Computed values

| compound | symmetry | system | method | result |
|---|---|---|---|---|
| orthorhombic Pd1 Ta3 | Cmmm | under 12 GPa pressure | HSE06 | DOS within ~0.2 eV of EF 0.737 states/eV per atom; ⟨vF⟩ 4.857 10⁵ m/s |
| trigonal Mo4 Ti5 | P3̄m1 | (101̄0) plane strained biaxially by +2.4%, remaining dimensions unchanged | r2SCAN+SOC | DOS within ~0.2 eV of EF 1.130 states/eV per atom |